r2SCAN meta-GGA predicts that Al3 Mg3 Rh1 Si2 [#189] has a Vzz(Al) of 1.03 ×10²¹ V/m², a (Vxx − Vyy)/Vzz at the Al site of 0.23, a magnitude of CQ(Al) of 3.66 MHz and a highest nuclear quadrupole resonance frequency of aluminum of 1.09 MHz.